{"compound": "breakdown of IrH(PF₃)₂ already adsorbed on iridium (111) into IrH(PF₃)* and PF₃*", "method": "r2SCAN+rVV10//rev-vdW-DF2", "remark": "this method puts whole depositions too far uphill", "reaction energy at infinite separation of the adsorbed species [eV]": -0.16}
{"compound": "gaseous IrO2H2", "system": "name: dihydridodioxoiridium", "method": "ωB97X-D3(BJ)", "net Hirshfeld charge on the Ir atom [e]": 0.50, "Hirshfeld charge per O atom [e]": -0.28, "Hirshfeld charge per H atom [e]": 0.02, "unpaired spin population on iridium from Hirshfeld analysis": 0.40, "Hirshfeld ρ_s per O atom": 0.32, "Hirshfeld ρ_s per H atom": -0.02}
{"compound": "gas-phase reaction CoCp(CO) + SiH3OH → CoH(OSiH3)Cp(CO)", "system": "second reactant: a molecular model of a lone silanol, in its smallest model; surface modeled: silica", "method": "ωB97M-V//ωB97X-D3(BJ)", "remark": "not checked against measurements", "singlet TS enthalpy relative to isolated reactants (T = 298 K) [kJ mol⁻¹]": 95.0}
{"compound": "hydroxylated wurtzite ZnO(0001), with 5.6 bridging OH per nm²", "system": "reaction MoO2Cl2 → MoO2Cl* + Cl*, 1.08 nm² cell", "method": "HSE06-D3(BJ)//r2SCAN+rVV10", "remark": "r2SCAN+rVV10 missed its lab check on barriers; a higher saddle may lie on the way; a lower path may exist; other bonds change too; the polar slab has an unscreened field", "apparent barrier (transition state vs. separated reactants) [eV]": -3.66}
{"compound": "restructured a-Ta₂O₅ with OH groups after adsorption of 0.8 HF molecules per nm²", "system": "1.27 nm² cell", "method": "r2SCAN+rVV10", "remark": "one patch of a glass that a learned potential made", "average Bader charge on added H atoms coordinated to 1 O [e]": 0.63, "r(H-O), average bond length for added H atoms bonded to 1 O [angstrom]": 0.967}
{"compound": "an extra Mo atom in amorphous Si2N2O", "system": "charge +3, Fermi level at mid-gap, mean over cells' lowest sites", "method": "HSE06 on r2SCAN geometries", "remark": "not checked against measurements; a learned potential made the glass; the guest binds to a flaw of the glass in some cells", "incorporation energy relative to an isolated Mo atom [eV]": 0.71}
{"compound": "amorphous Si3N4 with 4.3 NH2 and 4.3 NH per nm²", "system": "reaction [C2H3O2]* + Hf(OtBu)4 → OtBu* + [C2H3O2]Hf(OtBu)3 (Hf(OtBu)4 = tetrakis(tert-butoxo)hafnium) at a full inhibitor layer of acetic acid (bound by AcOH + NH2* → C2H3O2* + NH3; 4.3 per nm²), less one molecule per cell,, 1.16 nm² cell", "method": "ωB97M-V//r2SCAN+rVV10", "remark": "not checked against measurements; its edge-sharing tetrahedra may be unusually reactive; one patch of a glass that a learned potential made; the slab has a lower form", "adsorbed-product state energy with respect to the isolated reactants [eV]": -1.21, "ΔE_r for non-interacting reactants going to non-interacting products [eV]": -0.45}
{"compound": "clean (110)-oriented RuAl surface", "system": "As atom (bonded to 3 H, and to Ru of the surface) of intact adsorbed AsH3, coverage 1.00 per nm²", "method": "RPBE ΔSCF on r2SCAN+rVV10 geometries", "remark": "its lab check passed, but had no case like this; its calibration, in a metal, may not carry over; at best metastable, as a reacted form is lower", "arsenic 3d5/2 electron binding energy below the Fermi level after calibration against a single experimental peak [eV]": 42.41}
{"compound": "unpassivated silicon (100) in the p(2×2) tilted-dimer structure", "system": "C atom (bonded to 2 O and C, and to Si of the surface) of intact adsorbed EtCOOH, coverage 0.85 per nm²", "method": "r2SCAN ΔSCF on r2SCAN+rVV10 geometries", "remark": "not checked against measurements", "core-level C 1s binding-energy shift (relative to C bonded to 2 O and C in gaseous EtCOOH) [eV]": -3.36, "initial-state part of the C 1s shift (relative to C bonded to 2 O and C in gaseous EtCOOH) [eV]": 0.01, "final-state (screening) part of the C 1s shift (relative to C bonded to 2 O and C in gaseous EtCOOH) [eV]": -3.37}
{"compound": "Hf₀.₅Zr₀.₅O₂ in the polar orthorhombic Pca2_1 structure with W replacing 12.5% of the cations and 6.25% of the cation sites left empty for charge compensation", "system": "stress-free, one quasi-random Zr14Hf12W4O64 cell, uniform polarization reversal through the tetragonal structure", "method": "r2SCAN+rVV10", "remark": "this method missed its lab check; the polar phase is strongly distorted; the tetragonal structure is distorted; real films switch at far lower fields", "intrinsic coercive field from the maximum slope of the switching path, forward [MV/cm]": 28.9, "intrinsic E_c from the steepest slope of the path (backward) [MV/cm]": 28.7}
{"compound": "aqueous [Ga(CHN4)(H2O)5]²⁺", "system": "octahedral, singlet, ligand bound by 1 ring N; ligand, in any protonation state: tetrazolate", "method": "B3LYP-D4/C-PCM with no outer waters", "internuclear distance between the most positively charged H and the O bonded to it [angstrom]": 0.974, "zero point energy E_ZP [kJ mol⁻¹]": 429.7, "CN(Ga)": 6}
{"compound": "non-crystalline In–Ga–Zn oxide with [In]:[Ga]:[Zn] = 4:2:3", "system": "In atom (bonded to 4 O; to 5 O without the defect; 2.22 Å from the defect) at an O vacancy (charge +2; the missing O was bonded to 1 In, 1 Ga and 1 Zn; nearest metals Zn at 2.2 Å, In at 2.2 Å, Ga at 2.3 Å, Zn at 3.3 Å and In at 3.4 Å)", "method": "LAK on r2SCAN geometries", "remark": "such values missed their lab check, which had only other elements; a learned potential made the glass", "¹¹⁵In C_Q [MHz]": 272}